Calculated properties

With PET-OMat-S (machine-learned potential), we obtain for Hf2CoPt3Si4 in No. 21 a minimum optical phonon frequency ω_min at the Γ point (imaginary modes negative) of 35.28 cm⁻¹.
Calculations on Mo3Pt in No. 221 with DFT (PBEsol) yield a formation energy from the elements of -0.11 eV/atom.
With PW91, we obtain for LiBiO2 in I41/amd a formation energy from the elements of -1.40 eV/atom.
Calculations on Si5C4Ge in Imm2 (-1% uniaxial strain along [010]) with DFT (r2SCAN) yield a unit cell dimension a of 3.158 Å, a unit-cell edge length b of 16.27 Å, a cell length c of 4.615 Å, a ρ of 3.658 g/cm^3, a mean nearest-neighbour distance of 1.938 Å and a smallest first-neighbour distance of silicon of 1.886 Å.
With MACE-MPA-0+D3(BJ) (machine-learned potential), we obtain for SnGe2SiO8 in No. 35 (under biaxial strain of +2% in the (001) plane, other dimensions fixed) a total energy per atom referenced to zero strain of 10.57 meV/atom and a ⟨σ_∥⟩ (tension positive) of 8.100 GPa.
Calculations on Ga4P3N in No. 215 with DFT (PBE) yield an incompressibility of 89 GPa.
Calculations on Mo2SeTe3 in No. 156 (+2% [11-20] uniaxial strain, lateral dimensions fixed) with HSE06@PBE yield a theoretical direct band gap of 1.346 eV.
Calculations on Si3C2Ge in No. 119 with DFT-LDA yield an incompressibility of 158 GPa.
With rev-vdW-DF2, we obtain for a two-dimensional structure of HfSnS4 an EA of 6.55 eV.
With PBE+U, we obtain for FeNiV2O8 in C2/m a magnetization M of 0.50 Bohr magnetons per atom.
With DFT (PBE), we obtain for Al3As2PO12 in No. 5 a smallest first-neighbour distance of oxygen of 1.538 Å and a maximum first-shell bond length around oxygen of 1.769 Å.
Calculations on a sheet of VFeBr6 with DFT (r2SCAN) yield a workfunction of 6.08 eV.
With DFT (PBEsol), we obtain for In6Se7 in No. 11 a smallest first-neighbour distance of selenium of 2.655 Å and a maximum first-shell bond length around selenium of 3.103 Å.
Calculations on Mo2Re2S7Se in No. 156 with r2SCAN+rVV10 yield a near-Fermi-level density of states (DOS, window half-width ≈ 0.4 eV) of 0.393 states/eV per atom.
Calculations on Si2GeO6 in No. 21 (pressure: 10 GPa) with DFT (PBE) yield a theoretical energy band gap of 4.81 eV.
When unstrained InGaO3 (β-Ga2O3 type, C2/m) is measured, the band gap is 3.3 eV (approximate). Calculations on InGaO3 II (-1% (0001) biaxial strain) with HSE06@PBE yield a theoretical direct band gap of 3.467 eV.
Calculations on Ni3Cd3Se4 in Pm (on the lattice of Ni3Cd3Te4) with DFT (PBEsol) yield a near-Fermi-level density of states (DOS, window half-width ≈ 0.2 eV) of 0.591 states/eV per atom.
Calculations on Zr2InS3 in No. 164 (pressure: 1 GPa) with DFT (PBE) yield a volumetric strain of -2.384 %.
Calculations on In2GaAlP2As2 in No. 6 (+3.6% (010) biaxial strain) with SevenNet-0 (machine-learned potential) yield a total energy per atom referenced to zero strain of 20.84 meV/atom and a ⟨σ_∥⟩ (tension positive) of 3.628 GPa.
With DFT (PBEsol), we obtain for K4Au6S5 in P31m a formation energy from the elements of -0.58 eV/atom.
Calculations on InAlPAs in No. 160 (-0.5% (0001) biaxial strain) with AM05 yield a theoretical energy band gap of 0.76 eV.
Calculations on HfZrSn2S8 in No. 6 (under biaxial strain of +2% in the (001) plane, other dimensions fixed) with r2SCAN+D3(BJ) yield an electron effective mass m* of 0.81 m_0.
With PET-MAD-S 1.6 (machine-learned potential), we obtain for Y2InAs3 in P-6m2 (remark: without LO-TO splitting) a highest-frequency Γ mode without LO–TO splitting of 215 cm⁻¹.
With MACE-MPA-0 (machine-learned potential), we obtain for CoPdSn4 in No. 123 an incompressibility of 79 GPa.
With DFT (PBEsol), we obtain for TcN in No. 194 a near-Fermi-level density of states (DOS, window half-width ≈ 0.2 eV) of 0.590 states/eV per atom and a mean magnitude of the group velocity on the Fermi surface of 5.815 10⁵ m/s.
With GLLB-SC, we obtain for Ga3AlPAs3 in No. 38 an electron effective mass m* of 0.08 m_0.
With PET-OMat-S (machine-learned potential), we obtain for MgCd2STe2 in Imm2 a minimum optical phonon frequency ω_min at the Γ point (imaginary modes negative) of 34.52 cm⁻¹.
Calculations on Ta2O5 in No. 25 (-1% (001) biaxial strain) with DFT (PBE) yield a hole effective mass m_h* harmonically averaged over directions of 1.906 m_0, a total energy per atom referenced to zero strain of 3.065 meV/atom and a ⟨σ_∥⟩ (tension positive) of -3.593 GPa.
With DFT (PBE), we obtain for SnGeN2 in No. 46 (+1% (001) biaxial strain) (remark: doubtful: the differences between the cells may be largely numerical noise or rounding) an electron effective mass m* of 0.28 m_0.
Calculations on Ag3Cu3AlSn in Pm (+3.6% biaxial strain in the (001) plane, other dimensions held) with DFT (r2SCAN) yield a near-Fermi-level density of states (DOS, window half-width ≈ 0.2 eV) of 0.274 states/eV per atom.
With PET-OMAD-S (machine-learned potential), we obtain for Pt3Sb in No. 139 ([100]–[001] shear strain: +0.75%) a total energy per atom referenced to zero strain of 0.113 meV/atom and a shear stress of 0.297 GPa.
Calculations on Ga3PAsSb in P3m1 (on the lattice of In3PAsSb) with DFT-LDA yield a theoretical energy band gap of 0.00 eV.